Relaxed structures from a DFT study of Si3H8 adsorbed on Si-terminated MnP-type RhSi(011) (axes b < a < c) precovered with 10.1 F per nm²

They can include metastable forms and reference structures, such as a clean host or a free molecule. Learned potentials proposed many of the starting structures, and made any amorphous part.

A slab (F16H8Rh48Si51), relaxed in rev-vdW-DF2 with the first 48 atoms held:
123
Lattice="13.2151 0 0 -5.5688 11.9845 0 0 0 27.5" pbc="T T F"
Si 12.645 1.027 6
Si 5.431 1.414 6
Si 7.949 4.023 6
Si 0.735 4.41 6
Si 3.253 7.019 6
Si 9.255 7.406 6
Si -1.443 10.016 6
Si 4.559 10.403 6
Rh 10.353 0.718 6.726
Rh 1.421 2.201 6.726
Rh 5.657 3.714 6.726
Rh 9.94 5.197 6.726
Rh 0.961 6.71 6.726
Rh 5.244 8.194 6.726
Rh -3.735 9.707 6.726
Rh 0.548 11.19 6.726
Rh 3.475 0.243 6.992
Rh 7.711 1.756 6.992
Rh -1.221 3.239 6.992
Rh 3.015 4.752 6.992
Rh 7.298 6.235 6.992
Rh -1.681 7.748 6.992
Rh 2.602 9.231 6.992
Rh 6.838 10.744 6.992
Si 3.701 2.543 7.718
Si 9.702 2.93 7.718
Si -0.995 5.539 7.718
Si 5.006 5.926 7.718
Si 7.524 8.535 7.718
Si 0.31 8.922 7.718
Si 2.828 11.531 7.718
Si -4.386 11.918 7.718
Si 0.161 2.173 8.795
Si 6.162 2.559 8.795
Si 8.68 5.169 8.795
Si 1.466 5.556 8.795
Si 3.984 8.165 8.795
Si -3.23 8.552 8.795
Si -0.712 11.161 8.795
Si 5.289 11.548 8.795
Rh 6.848 0.35 9.521
Rh 11.084 1.863 9.521
Rh 2.152 3.346 9.521
Rh 6.388 4.859 9.521
Rh -2.544 6.343 9.521
Rh 1.692 7.856 9.521
Rh 5.975 9.339 9.521
Rh -3.004 10.852 9.521
Rh 4.221 1.388 9.732
Rh -0.482 4.372 9.734
Rh 8.063 7.401 9.747
Rh -0.967 8.898 9.731
Rh 8.447 2.913 9.754
Rh 3.731 5.906 9.796
Rh 3.36 10.376 9.751
Rh 7.589 11.943 9.81
Si 9.13 0.685 10.51
Si 1.966 1.117 10.479
Si 10.452 4.094 10.521
Si -0.266 6.693 10.479
Si 5.748 7.07 10.471
Si 8.24 9.717 10.511
Si 1.072 10.074 10.473
Si 4.433 3.705 10.56
Si 5.533 0.557 11.632
Si 0.835 3.401 11.628
Si 6.923 3.673 11.573
Si 4.71 9.374 11.638
Si -2.421 9.753 11.603
Si 11.68 0.731 11.669
Si 9.458 6.333 11.65
Si 2.268 6.675 11.699
Rh 3.284 0.054 12.128
Rh 7.686 1.448 12.245
Rh 11.708 3.006 12.187
Rh 2.833 4.382 12.212
Rh 7.113 6.081 12.16
Rh 2.355 8.99 12.169
Rh 6.739 10.371 12.22
Rh -1.74 7.518 12.259
Rh 0.71 1.177 12.378
Rh 9.078 4.073 12.41
Rh 0.307 5.698 12.446
Rh -0.169 10.18 12.394
Rh 4.566 7.2 12.474
Rh 8.868 8.572 12.455
Rh 4.217 11.647 12.517
Rh 5.053 2.82 12.601
Si 0.427 7.988 13.275
Si 6.652 8.13 13.287
Si 9.797 1.96 13.364
Si 1.315 11.644 13.648
Si 5.997 4.755 13.79
Si -4.064 10.051 14.231
F -2.797 11.12 14.244
Si 2.581 3.377 14.301
Si -2.084 6.322 14.27
H 3.837 8.084 14.333
H 5.074 11.062 14.291
F 1.465 2.125 14.355
F 2.342 10.603 14.407
F -1.035 5.076 14.507
F 9.736 5.502 14.501
F 7.966 11.149 14.511
F 4.871 5.426 14.754
F 6.093 0.253 14.921
F 3.859 2.536 14.879
F 6.993 4.123 14.892
F 0.643 7.924 14.871
F 6.614 8.299 14.906
F 10.053 2.006 14.958
F 2.103 4.277 15.529
F -1.97 7.181 15.606
F -3.873 9.306 15.623
Si 3.901 8.542 15.835
Si 4.749 10.751 15.813
H 3.661 11.696 16.192
H 2.511 8.519 16.357
H 4.747 7.561 16.561
H 12.692 0.613 16.856
Si 6.543 11.277 17.235
H 7.587 10.222 17.278
H 5.895 11.39 18.578

A slab (F16H8Rh48Si51), relaxed in rev-vdW-DF2 with the first 48 atoms held:
123
Lattice="13.2151 0 0 -5.5688 11.9845 0 0 0 27.5" pbc="T T F"
Si 12.645 1.027 6
Si 5.431 1.414 6
Si 7.949 4.023 6
Si 0.735 4.41 6
Si 3.253 7.019 6
Si 9.255 7.406 6
Si -1.443 10.016 6
Si 4.559 10.403 6
Rh 10.353 0.718 6.726
Rh 1.421 2.201 6.726
Rh 5.657 3.714 6.726
Rh 9.94 5.197 6.726
Rh 0.961 6.71 6.726
Rh 5.244 8.194 6.726
Rh -3.735 9.707 6.726
Rh 0.548 11.19 6.726
Rh 3.475 0.243 6.992
Rh 7.711 1.756 6.992
Rh -1.221 3.239 6.992
Rh 3.015 4.752 6.992
Rh 7.298 6.235 6.992
Rh -1.681 7.748 6.992
Rh 2.602 9.231 6.992
Rh 6.838 10.744 6.992
Si 3.701 2.543 7.718
Si 9.702 2.93 7.718
Si -0.995 5.539 7.718
Si 5.006 5.926 7.718
Si 7.524 8.535 7.718
Si 0.31 8.922 7.718
Si 2.828 11.531 7.718
Si -4.386 11.918 7.718
Si 0.161 2.173 8.795
Si 6.162 2.559 8.795
Si 8.68 5.169 8.795
Si 1.466 5.556 8.795
Si 3.984 8.165 8.795
Si -3.23 8.552 8.795
Si -0.712 11.161 8.795
Si 5.289 11.548 8.795
Rh 6.848 0.35 9.521
Rh 11.084 1.863 9.521
Rh 2.152 3.346 9.521
Rh 6.388 4.859 9.521
Rh -2.544 6.343 9.521
Rh 1.692 7.856 9.521
Rh 5.975 9.339 9.521
Rh -3.004 10.852 9.521
Rh 4.212 1.377 9.719
Rh -0.482 4.37 9.743
Rh 8.05 7.387 9.713
Rh -0.967 8.904 9.734
Rh 3.358 10.38 9.746
Rh 8.45 2.925 9.782
Rh 3.736 5.924 9.77
Rh 7.581 11.935 9.774
Si 9.142 0.689 10.542
Si 1.952 1.112 10.458
Si 4.41 3.704 10.492
Si 10.452 4.091 10.502
Si -0.264 6.694 10.479
Si 5.734 7.089 10.464
Si 8.276 9.701 10.5
Si 1.067 10.07 10.489
Si 5.508 0.484 11.591
Si 11.653 0.738 11.639
Si 0.864 3.462 11.631
Si 6.895 3.69 11.649
Si 9.427 6.341 11.627
Si 2.228 6.762 11.683
Si 4.734 9.485 11.688
Si -2.451 9.74 11.652
Rh 3.241 0.055 12.126
Rh 11.766 3.049 12.13
Rh 7.066 6.109 12.133
Rh 7.631 1.427 12.228
Rh -1.745 7.493 12.232
Rh 2.374 9.062 12.189
Rh 0.66 1.189 12.326
Rh 2.935 4.517 12.258
Rh 6.913 10.457 12.26
Rh 9.075 4.047 12.401
Rh 8.856 8.494 12.402
Rh -0.197 10.186 12.417
Rh 4.986 2.703 12.465
Rh 0.322 5.718 12.464
Rh 4.489 7.172 12.491
Rh 4.216 11.728 12.588
Si 6.594 8.221 13.214
Si 5.175 4.996 13.268
Si 0.406 8.02 13.281
Si 1.179 11.707 13.726
Si 9.463 1.889 13.757
F -3.402 11.506 14.112
F 11.012 2.394 14.203
Si -2.145 6.344 14.245
Si -4.943 10.857 14.194
F 1.257 2.376 14.337
Si 2.52 3.445 14.285
F 9.821 5.242 14.318
H 3.929 7.62 14.313
H 4.741 10.988 14.444
F -0.956 5.336 14.725
F 2.153 10.837 14.697
F 5.799 0.416 14.832
F 3.692 2.452 14.81
F 6.515 8.181 14.833
F 5.412 4.91 14.866
F 0.434 7.965 14.895
F 13.113 0.003 15.079
F 8.603 9.687 15.239
F 8.865 1.878 15.251
F 2.201 4.41 15.52
F -2.466 7.253 15.513
Si 3.802 8.175 15.795
Si 4.651 10.375 15.873
H 2.34 8.2 16.055
H 6.041 10.374 16.398
H 3.8 11.275 16.696
H 6.304 6.601 17.089
H 4.15 5.45 17.416
Si 4.852 6.76 17.355
H 4.655 7.487 18.648

A slab (F16H8Rh48Si51), relaxed in rev-vdW-DF2 with the first 48 atoms held:
123
Lattice="13.2151 0 0 -5.5688 11.9845 0 0 0 27.5" pbc="T T F"
Si 12.645 1.027 6
Si 5.431 1.414 6
Si 7.949 4.023 6
Si 0.735 4.41 6
Si 3.253 7.019 6
Si 9.255 7.406 6
Si -1.443 10.016 6
Si 4.559 10.403 6
Rh 10.353 0.718 6.726
Rh 1.421 2.201 6.726
Rh 5.657 3.714 6.726
Rh 9.94 5.197 6.726
Rh 0.961 6.71 6.726
Rh 5.244 8.194 6.726
Rh -3.735 9.707 6.726
Rh 0.548 11.19 6.726
Rh 3.475 0.243 6.992
Rh 7.711 1.756 6.992
Rh -1.221 3.239 6.992
Rh 3.015 4.752 6.992
Rh 7.298 6.235 6.992
Rh -1.681 7.748 6.992
Rh 2.602 9.231 6.992
Rh 6.838 10.744 6.992
Si 3.701 2.543 7.718
Si 9.702 2.93 7.718
Si -0.995 5.539 7.718
Si 5.006 5.926 7.718
Si 7.524 8.535 7.718
Si 0.31 8.922 7.718
Si 2.828 11.531 7.718
Si -4.386 11.918 7.718
Si 0.161 2.173 8.795
Si 6.162 2.559 8.795
Si 8.68 5.169 8.795
Si 1.466 5.556 8.795
Si 3.984 8.165 8.795
Si -3.23 8.552 8.795
Si -0.712 11.161 8.795
Si 5.289 11.548 8.795
Rh 6.848 0.35 9.521
Rh 11.084 1.863 9.521
Rh 2.152 3.346 9.521
Rh 6.388 4.859 9.521
Rh -2.544 6.343 9.521
Rh 1.692 7.856 9.521
Rh 5.975 9.339 9.521
Rh -3.004 10.852 9.521
Rh 4.229 1.397 9.742
Rh 8.422 2.905 9.663
Rh 3.747 5.953 9.731
Rh 3.357 10.364 9.725
Rh 7.57 11.914 9.745
Rh -0.448 4.413 9.751
Rh 8.017 7.341 9.774
Rh -0.959 8.912 9.816
Si 9.102 0.739 10.449
Si 4.457 3.736 10.406
Si 10.462 4.077 10.4
Si 1.907 1.082 10.533
Si 5.789 7.048 10.544
Si 8.251 9.707 10.453
Si 1.088 10.084 10.461
Si -0.272 6.714 10.568
Si 5.573 0.372 11.623
Si 9.163 6.298 11.632
Si 4.697 9.371 11.62
Si 11.702 0.762 11.664
Si 0.896 3.429 11.689
Si 2.214 6.725 11.655
Si -2.469 9.639 11.667
Rh 11.748 3.046 12.124
Rh 3.02 4.478 12.127
Rh 6.82 5.383 12.137
Rh 2.393 8.99 12.115
Rh 3.253 0.139 12.215
Rh 6.783 10.528 12.157
Rh -1.89 7.208 12.306
Rh -0.246 10.125 12.315
Rh 4.191 11.668 12.348
Rh 7.593 1.348 12.393
Rh 5.125 2.697 12.38
Rh 9.153 4.004 12.352
Rh 4.493 7.072 12.447
Rh 8.803 8.63 12.376
Rh 0.373 5.595 12.496
Rh 0.703 1.186 12.61
Si 2.871 2.301 13.243
Si 9.891 1.91 13.277
Si -4.214 10.915 13.271
Si 7.165 3.368 13.474
Si 4.879 4.929 13.47
Si 10.539 5.381 13.684
Si 5.664 8.015 14.239
Si 1.801 11.934 14.225
H 0.053 1.683 14.306
F 7.227 7.569 14.334
F 5.873 9.65 14.311
F 2.747 10.582 14.297
H 0.863 5.435 14.405
Si -1.099 7.939 14.372
F 0.492 8.31 14.377
F 0.34 11.189 14.39
F -1.539 4.487 14.461
F 10.171 1.837 14.868
F 2.869 2.403 14.86
F 9.622 5.871 14.913
F -1.781 9.308 14.871
F -4.205 10.686 14.868
F 7.246 3.466 15.072
F 4.929 4.89 15.073
F 7.582 0.594 15.665
F -1.226 6.998 15.667
F 5.024 7.716 15.667
H 2.689 4.776 15.839
Si 0.055 1.469 15.87
Si 1.274 5.213 15.888
H 12.121 0.558 16.125
H 1.335 0.82 16.239
H 1.188 6.545 16.543
Si -0.078 3.581 16.907
H -1.482 4.035 17.094
H 0.544 3.344 18.252

A slab (F16H8Rh48Si51), relaxed in rev-vdW-DF2 with the first 48 atoms held:
123
Lattice="13.2151 0 0 -5.5688 11.9845 0 0 0 27.5" pbc="T T F"
Si 12.645 1.027 6
Si 5.431 1.414 6
Si 7.949 4.023 6
Si 0.735 4.41 6
Si 3.253 7.019 6
Si 9.255 7.406 6
Si -1.443 10.016 6
Si 4.559 10.403 6
Rh 10.353 0.718 6.726
Rh 1.421 2.201 6.726
Rh 5.657 3.714 6.726
Rh 9.94 5.197 6.726
Rh 0.961 6.71 6.726
Rh 5.244 8.194 6.726
Rh -3.735 9.707 6.726
Rh 0.548 11.19 6.726
Rh 3.475 0.243 6.992
Rh 7.711 1.756 6.992
Rh -1.221 3.239 6.992
Rh 3.015 4.752 6.992
Rh 7.298 6.235 6.992
Rh -1.681 7.748 6.992
Rh 2.602 9.231 6.992
Rh 6.838 10.744 6.992
Si 3.701 2.543 7.718
Si 9.702 2.93 7.718
Si -0.995 5.539 7.718
Si 5.006 5.926 7.718
Si 7.524 8.535 7.718
Si 0.31 8.922 7.718
Si 2.828 11.531 7.718
Si -4.386 11.918 7.718
Si 0.161 2.173 8.795
Si 6.162 2.559 8.795
Si 8.68 5.169 8.795
Si 1.466 5.556 8.795
Si 3.984 8.165 8.795
Si -3.23 8.552 8.795
Si -0.712 11.161 8.795
Si 5.289 11.548 8.795
Rh 6.848 0.35 9.521
Rh 11.084 1.863 9.521
Rh 2.152 3.346 9.521
Rh 6.388 4.859 9.521
Rh -2.544 6.343 9.521
Rh 1.692 7.856 9.521
Rh 5.975 9.339 9.521
Rh -3.004 10.852 9.521
Rh 4.22 1.387 9.73
Rh -0.488 4.367 9.742
Rh 8.05 7.375 9.711
Rh 8.453 2.939 9.758
Rh 3.734 5.907 9.774
Rh -0.952 8.911 9.751
Rh 3.343 10.36 9.793
Rh 7.588 11.937 9.799
Si 9.129 0.711 10.47
Si 1.967 1.101 10.503
Si 4.426 3.707 10.535
Si 10.456 4.099 10.513
Si -0.262 6.699 10.48
Si 5.746 7.087 10.456
Si 8.245 9.691 10.515
Si 1.077 10.059 10.572
Si 5.497 0.549 11.635
Si 11.667 0.751 11.637
Si 0.838 3.409 11.619
Si 6.906 3.732 11.582
Si 9.424 6.37 11.629
Si -2.396 9.757 11.622
Si 2.265 6.686 11.666
Si 4.737 9.444 11.684
Rh 11.774 3.051 12.15
Rh 3.213 0.019 12.207
Rh 7.62 1.493 12.162
Rh 2.826 4.408 12.199
Rh 7.103 6.133 12.162
Rh -1.772 7.504 12.232
Rh 6.771 10.438 12.243
Rh 0.69 1.167 12.4
Rh 9.082 4.055 12.397
Rh 4.587 7.221 12.433
Rh 2.392 8.931 12.365
Rh 0.307 5.722 12.454
Rh 8.853 8.616 12.472
Rh -0.141 10.21 12.511
Rh 4.186 11.766 12.458
Rh 5.022 2.844 12.578
Si 0.348 7.98 13.319
Si 6.628 8.215 13.325
Si 9.483 1.891 13.702
Si 5.817 4.846 13.709
Si -3.734 10.645 13.7
Si 1.28 11.782 13.69
H 2.986 8.351 14.009
F 11.031 2.393 14.187
Si -2.16 6.327 14.243
Si 2.555 3.401 14.283
F 9.823 5.21 14.311
F 1.393 2.207 14.366
F 2.624 11.178 14.427
F -4.984 11.37 14.49
F 4.678 5.599 14.628
F -0.964 5.327 14.722
F 3.809 2.541 14.879
F 6.783 4.292 14.88
F 0.402 7.855 14.934
F 6.529 8.293 14.938
F 6.012 0.307 14.964
F -2.832 10.178 14.951
F 8.889 1.834 15.193
F 2.112 4.338 15.502
F -2.501 7.22 15.516
Si 3.189 8.732 15.606
H 4.404 9.59 15.56
H 1.988 9.516 15.977
H 4.899 4.288 17.141
H 6.336 6.277 17.116
H 1.926 6.331 17.194
Si 3.243 7.025 17.218
Si 5.099 5.663 17.673
H 3.167 8.067 18.307
H 5.207 5.605 19.161

A slab (F16Rh48Si48), relaxed in rev-vdW-DF2 with the first 48 atoms held:
112
Lattice="13.2151 0 0 -5.5688 11.9845 0 0 0 27.5" pbc="T T F"
Si 12.645 1.027 6
Si 5.431 1.414 6
Si 7.949 4.023 6
Si 0.735 4.41 6
Si 3.253 7.019 6
Si 9.255 7.406 6
Si -1.443 10.016 6
Si 4.559 10.403 6
Rh 10.353 0.718 6.726
Rh 1.421 2.201 6.726
Rh 5.657 3.714 6.726
Rh 9.94 5.197 6.726
Rh 0.961 6.71 6.726
Rh 5.244 8.194 6.726
Rh -3.735 9.707 6.726
Rh 0.548 11.19 6.726
Rh 3.475 0.243 6.992
Rh 7.711 1.756 6.992
Rh -1.221 3.239 6.992
Rh 3.015 4.752 6.992
Rh 7.298 6.235 6.992
Rh -1.681 7.748 6.992
Rh 2.602 9.231 6.992
Rh 6.838 10.744 6.992
Si 3.701 2.543 7.718
Si 9.702 2.93 7.718
Si -0.995 5.539 7.718
Si 5.006 5.926 7.718
Si 7.524 8.535 7.718
Si 0.31 8.922 7.718
Si 2.828 11.531 7.718
Si -4.386 11.918 7.718
Si 0.161 2.173 8.795
Si 6.162 2.559 8.795
Si 8.68 5.169 8.795
Si 1.466 5.556 8.795
Si 3.984 8.165 8.795
Si -3.23 8.552 8.795
Si -0.712 11.161 8.795
Si 5.289 11.548 8.795
Rh 6.848 0.35 9.521
Rh 11.084 1.863 9.521
Rh 2.152 3.346 9.521
Rh 6.388 4.859 9.521
Rh -2.544 6.343 9.521
Rh 1.692 7.856 9.521
Rh 5.975 9.339 9.521
Rh -3.004 10.852 9.521
Rh 4.238 1.402 9.736
Rh 8.423 2.91 9.67
Rh -0.464 4.392 9.721
Rh 3.748 5.952 9.731
Rh 3.358 10.365 9.728
Rh 7.563 11.901 9.733
Rh 8.021 7.342 9.794
Rh -0.955 8.92 9.814
Si 4.465 3.736 10.427
Si 10.448 4.079 10.414
Si 9.104 0.741 10.453
Si 1.933 1.076 10.481
Si -0.271 6.705 10.538
Si 8.255 9.703 10.465
Si 1.089 10.085 10.464
Si 5.788 7.049 10.55
Si 5.591 0.395 11.631
Si 4.693 9.372 11.624
Si 11.675 0.763 11.653
Si 0.89 3.462 11.698
Si 9.182 6.322 11.67
Si 2.21 6.73 11.657
Si -2.454 9.676 11.675
Rh 11.759 3.05 12.12
Rh 3.007 4.497 12.127
Rh 2.394 8.995 12.12
Rh 3.271 0.172 12.21
Rh 6.8 5.349 12.154
Rh 6.782 10.537 12.161
Rh -1.851 7.245 12.297
Rh -0.236 10.151 12.322
Rh 0.706 1.174 12.441
Rh 7.603 1.381 12.404
Rh 5.099 2.704 12.417
Rh 9.193 4.035 12.404
Rh 8.831 8.67 12.406
Rh 4.176 11.67 12.357
Rh 0.349 5.639 12.461
Rh 4.501 7.07 12.457
Si 9.922 1.909 13.301
Si 2.781 2.325 13.255
Si -4.209 10.96 13.269
Si 7.165 3.385 13.488
Si 4.837 4.923 13.508
Si 10.695 5.375 13.675
Si 5.724 8.002 14.224
Si 7.367 0.002 14.252
F 7.295 7.568 14.271
F 0.632 8.397 14.253
F 5.928 9.639 14.286
F 2.772 10.66 14.329
F -1.266 4.545 14.353
Si -0.933 7.908 14.354
F 0.347 11.221 14.395
F 10.223 1.792 14.878
F 2.678 2.413 14.856
F -1.687 9.2 14.939
F -4.186 10.91 14.875
F 9.846 5.821 14.965
F 7.229 3.503 15.083
F 4.81 4.877 15.106
F -0.852 6.903 15.592
F 7.547 0.668 15.682
F 5.134 7.694 15.666
